HSE06 run on Ga4AlAs3Sb2 in Imm2, +0.75% biaxial strain in the (100) plane finished: lattice parameter along the a axis = 4.135 Å, unit-cell edge length b = 4.184 Å, c lattice constant = 29.43 Å, crystallographic density Dx = 5.049 g/cm^3, mean nearest-neighbour distance = 2.533 Å, minimum first-shell distance around Sb = 2.617 Å
HSE06 run on Rh2YMgGe2 in P-3m1, no. 164 finished: calculated band gap Eg = 0.00 eV
HSE06 run on HgZn4SSe4 in R3m finished: calculated minimum direct energy gap = 1.220 eV
HSE06 run on CuNi3Ir3 in Cm, no. 8 (remark: doubtful: it includes the strain energy of another functional's geometry) finished: ΔHf = 0.15 eV per atom
MACE-MPA-0 (machine-learned potential) run on NiCo2SrF8 in P2/m, no. 10 (remark: not the ground state; doubtful) finished: VRH shear modulus G = 31.74 GPa, modulus of elasticity (Hill average) = 84.13 GPa, isotropic Poisson ratio (VRH) = 0.325, longitudinal sound velocity vl (polycrystalline) = 5.438 km/s, polycrystalline transverse sound velocity = 2.766 km/s, θD from the mean sound velocity = 384.0 K
PBEsol run on Mg2CdZnS4 in Cm finished: ΔHf = -1.07 eV per atom
r2SCAN run on Ti3Sr2BaO9 in P4/mmm, no. 123, +1% isotropic strain within the (100) plane finished: c lattice constant = 11.94 Å, crystallographic density Dx = 5.351 g/cm^3, mean nearest-neighbour distance = 2.132 Å, minimum first-shell distance around Sr = 2.752 Å, distance from Sr to its farthest first-shell neighbor = 2.798 Å, relative change in the (100) interplanar spacing = -0.633 %
rVV10 run on C18H4I4N4S4 in P-1, no. 2, pressurized to 6 GPa finished: mh* (harmonic average over directions) = 1.226 m_e